Computed values

Compound, Space group, Theory, Remark, Result
CoTaO₄, I4₁md, a study of an altermagnet's splitting in HSE06 (with r²SCAN+U's k-mesh correction), from a coarse k-mesh, average altermagnetic spin splitting (HSE06) 0.064 eV
RaMnO(BO₃), P2₁/m, r²SCAN+U+rVV10, -, mean atomic volume 13.8 Å³ per atom
Co3NiBeB3, Pmn21, PBEsol, -, heat of formation -0.42 eV/atom
yttrium oxide chloride, Pmmn, r²SCAN+D4, -, net spin moment 0.00 Bohr magnetons per atom